First-principles data

| crystal | symmetry | method | result |
|---|---|---|---|
| W5Os9Ga2B4 | Cmmm | r²SCAN | rigidity modulus 184 GPa; modulus of elasticity 467 GPa |
| Nb3B8 | C2/m | GGA-PBE | atomic volume 9.7 Å3/atom |
| orthorhombic Rh₂BiSb | Pmn2₁ | r²SCAN | crystallographic density D_x 11.38 g/cm^3; decomposition energy (negative if stable) 14 meV/atom; energy of cohesion 4.28 eV/atom; DOS(E_F) 0.38 per eV per atom |
| tetragonal KSrNbTcO₆ | P4/nmm | r²SCAN | crystallographic density D_x 5.45 g/cm^3; decomposition energy (negative if stable) -16 meV/atom; energy of cohesion 5.86 eV/atom |
| Fe3Co | P4/mmm | GGA-PBE | ΔH_f -0.05 eV/atom |
| monoclinic Li₂Pb₂CuB₄O₁₀ | C2/c | r²SCAN | atomic volume 12.1 Å3/atom |
| Ga5Al(BO3)6 | P-1 | r²SCAN | optical dielectric constant calculated with r2SCAN 3.38 |
| tetragonal Rb₂CuPdCl₅ | P4/mmm | r²SCAN | bulk modulus B_0 30 GPa |